Calculated properties

Task: estimate the r2SCANh result for Zn15PtSn8O32 (C2/m) (spin polarisation off).
Answer: volume per atom 11.6 Å³ per atom

Q: What does r²SCAN give for delafossite AgFeO2 (R-3m)?
A: The G-modulus is 38 GPa and the elastic modulus is 106 GPa.

Task: estimate the r2SCAN+rVV10 result for LiZn8GaSe9S (Pm) (spin polarisation off).
Answer: heat of formation -0.85 eV per atom

Q: What does r²SCAN give for Pb2As2O7 (C2/m)?
A: The magnetic moment is 0.00 μB per atom.

Q: What does GGA-PBEsol give for Y3Rh2 (P4/mbm)?
A: The bulk modulus B is 94 GPa.

Q: What does r²SCAN give for Pb2Si23O47(O2) (P1)?
A: The heat of formation is -2.84 eV per atom.

Task: estimate the r2SCAN+rVV10 result for NaTaSeS(10-11) (P6_3mc) (remark: may be polar).
Answer: γ_surf 1.04 J/m²

Task: estimate the r²SCAN result for CuIn15O24 (R-3).
Answer: G-modulus 65 GPa and elastic modulus 173 GPa

Task: estimate the r2SCAN+rVV10 result for CsGe6Nb24Te24 (P4/m).
Answer: bulk modulus B 26 GPa

Q: What does r2SCAN+rVV10 give for the (001) face of NbO(AsO4) (P4/n)?
A: The γ_surf is 0.59 J/m².

Q: What does G₀W₀@r2SCAN give for CsNdTe2 (Fd-3m) (remark: 4f levels left out)?
A: The calculated QP gap at the G0W0 level is 2.34 eV.

Q: What does r²SCAN give for TlLa7GaAl7O24(10-10) (R3)?
A: The γ_surf is 1.51 J/m².

Task: estimate the r2SCAN+rVV10 result for Y10O9(O2)6 (P-1).
Answer: G-modulus 60 GPa and elastic modulus 161 GPa

Q: What does r2SCAN+U give for Ni6Ga2O9 (R-3)?
A: The volume per atom is 9.6 Å³ per atom.

Q: What does r²SCAN give for HfMo2N4 (Pnnm)?
A: The G-modulus is 179 GPa and the elastic modulus is 438 GPa.

Task: estimate the r2SCAN+rVV10 result for La2ThHfO7 (Cmcm).
Answer: bulk modulus B 172 GPa